First-principles data

| crystal | case | functional | remark | result |
|---|---|---|---|---|
| silanol-terminated SiO2(101) in the α-cristobalite structure, αOH = 4.9 OH/nm² (single silanols only) | reaction O-SiMe3* + MoO2Cl2 → O-MoO2Cl* + SiMe3Cl (inhibitor's displacement; following O-H* + SiMe3(NMe2) → O-SiMe3* + HNMe2; the grafted Si is bonded to one O of the surface), cell cross-section 1.63 nm² parallel to the surface | r2SCAN+rVV10 | not checked against measurements | barrier height referenced to the adsorbed state 1.99 eV; relative energy of the transition state (zero = separated reactants) 1.28 eV; reverse reaction barrier relative to the adsorbed product state 1.68 eV; maximum uphill energy along the full pathway through desorption, from any state to any later one 1.99 eV |
| otherwise passivated Si(001)-(2×1):Cl surface | reaction Si(SiH3)4(g) → Si(SiH3)3* + SiH3* (dissociative adsorption) at the two atoms of one dimer (bare Si and bare Si), calculated in a cell of 2.36 square nanometers | rev-vdW-DF2//r2SCAN+rVV10 | r2SCAN+rVV10 missed its lab check on barriers | E_act (adsorbed reactants → TS) 1.12 eV; transition state energy ETS referenced to the non-interacting reactants -0.08 eV; activation barrier for the reverse reaction 1.83 eV; overall barrier height, max(Ej − Ei) over all states i and later states j 1.12 eV |